{"compound": "Sc5PS4", "space_group": "No. 71", "system": "(001) surface, film 9.1 angstroms in thickness", "method": "HISS", "calculated band gap [eV]": 0.00}